- pristine Co(0001), reaction [C4H7O]* + Hf(NMe2)4 → NMe2* + [C4H7O]Hf(NMe2)3* (Hf(NMe2)4 = tetrakis(dimethylamido)hafnium) at a full inhibitor layer of butanal (bound by butanal → C4H7O* + ½ H2; 6.1 per nm²), A = 1.47 nm², P = 10 Pa: transition-state theory on optB88-vdW//r2SCAN+rVV10 (remark: not checked against measurements; from a constrained structure, not a true saddle; the final products' energy is unknown; with estimated vibrations) log10 of the net rate per site in s⁻¹, ignoring competing reactions (150 °C) -81.7, log10 of the net rate per site in s⁻¹, ignoring competing reactions (250 °C) -67.1, log10 of the net rate per site in s⁻¹, ignoring competing reactions (350 °C) -57.2
- amorphous Si₃N₄ film surface with NH₂ and NH site densities of 4.3 and 4.3 nm⁻², respectively, bis(N,N'-diisopropylacetamidinato)manganese adsorbed, 2.33 nm² of surface per supercell: optB88-vdW//r2SCAN+rVV10 (remark: not checked against measurements; one patch of a glass that a learned potential made; the adsorbed molecule has a nearly broken bond; the slab has a lower form) molecular adsorption energy (negative if bound) -1.47 eV